Simulation summary

Si, scandium at a substitutional site (ScSi), net charge +1, off-centre Sc in the optimised geometry by HSE06 hybrid DFT (remark: rough, as its electronic state depends on the k-points; rough, as it relaxed to another structure than r2SCAN's; that move may be an artifact of one k-point; rough, as its distortion may be an artifact of one k-point) -> interatomic distance between Sc and the 4th nearest of the silicon atoms neighboring it or its starting position 2.74 Å, k_stretch(Sc–Si) for the 4th closest Si to Sc among those adjacent to it or to its initial site 4.8 eV/Å²